Computed values

Within HSE06 at r2SCAN's lattice, the Ga–C complex (Ga_Al–C_Al) in α-Al2O3 (charge +2, C1 symmetry, local vibrational mode: the highest of 3) (remark: its lab check passed, but had no case like this) is found to have a harmonic wavenumber of 1462 cm-1.

Within PBEsol on rescaled r2SCAN geometries, a free-standing 1.25 nm thick (101) film of IrSi (space group Pnma, #62) (18-atomic-layer slab, both surfaces Ir-terminated, unrelaxed spacing of 0.21 Å to the subsurface Si layer, T = 300 K, transport along [10-1]) (remark: not checked against measurements; functionals differ widely on its moments) is found to have a ballistic conductance per width of 4.25 G₀/nm, a ballistic conductance per cross-sectional area of 0.265 ×10¹⁵ S/m², a ratio to the bulk's ballistic conductance per area of 0.976 and a ratio to the bulk's conductivity (at the same constant relaxation time) of 0.793.

A Si atom (bonded to 1 H at 1.51 Å and 3 N at 1.68 to 1.78 Å; 2.3 Å from the defect's centre; 2.1 Å into the amorphous Si3N4 from the interface at the metal face (0001) of Al0.25Ga0.75N) at interstitial H (charge +1; 1.8 Å into the amorphous Si3N4 from the interface at the metal face (0001) of Al0.25Ga0.75N) in a stack of Si3N4/Al0.25Ga0.75N structure with polar interfaces was studied in PBEsol ΔSCF on HSE06 geometries (remark: atoms' shifts narrowly missed their lab check; one small model of the interface; includes a wider rearrangement of the stack; a bond of the stack has broken; the frozen core made Si's shifts 12% too large in test molecules), where its core-level Si 2p binding-energy shift (relative to the same atom without the defect) equals -1.25 eV, its initial-state part of the Si 2p shift (relative to the same atom without the defect) equals -1.43 eV and its final-state (screening) part of the Si 2p shift (relative to the same atom without the defect) equals 0.18 eV.

a P vacancy near the interface of Al2O3 on In-terminated InP(001) (4.9 Å into the InP from interface 2, the lower cation-terminated (001) face of InP against Al2O3, at a site bonded to 4 In) was studied in HSE (remark: one site in one model; a metastable level; this method missed its lab check), where its vertical level above valence band of InP (charge +3 to +2) equals 0.98 eV, its relaxation energy after the vertical transition (charge +3 to +2) equals 0.49 eV, its vertical level above valence band of InP (charge +2 to +3) equals -0.16 eV, its relaxation energy after the vertical transition (charge +2 to +3) equals 0.64 eV and its mass-weighted displacement ΔQ between the charge states (+3/+2) equals 7.7 amu^½ Å.